DFT results

SnRu [Pm3̄m, No. 221], (110)-oriented surface, 9.0 Å thick film by HSE (remark: doubtful: it includes the strain energy of another functional's geometry) => surface energy 1.2 J/m²
full-Heusler AuBa₂Sb, (110)-oriented surface, 11.5 Å thick film by PBEsol+D3 (remark: doubtful: it includes the strain energy of another functional's geometry) => surface energy 0.7 J/m²
VNi [P4/mmm], (110) surface, 5.3 Å film by r²SCAN => surface energy 2.8 J/m²
Sc5GeTe5 [C2/m], (100) surface, 18.1 Å film by PET-MAD-S 1.6 (machine-learned potential) => surface energy 0.9 J/m²
Pt₆Fe₇ [R3̄m, No. 166], (101̄1)-oriented surface, 4.1 Å thick film by MEAM (force field) => surface energy 2.4 J/m²
Al₃ZnSc₂ [P6₃/mmc, No. 194], (101̄0)-oriented surface, 4.6 Å thick film by SG4 (remark: doubtful: it includes the strain energy of another functional's geometry) => surface energy 1.5 J/m²
V₂Ta₃C₅ [I4/mmm, No. 139], (110)-oriented surface, 8.7 Å thick film by GGA-PBEsol => surface energy 1.6 J/m²
Bi₂Mg₆N [Fm3̄m, No. 225], (111)-oriented surface, 20.8 Å thick film by HSE (remark: doubtful: it includes the strain energy of another functional's geometry) => surface energy 0.5 J/m²